Computed values

## TaNb3S4Se4 [P3m1]
GFN1-xTB (tight binding) results
average volume per atom: 16.9 Å³ per atom

## ordered W0.5Mo0.5N [Imm2], -1.2% uniaxial strain along [010]
PBEsol results
DOS within ~0.4 eV of EF: 0.537 states/eV per atom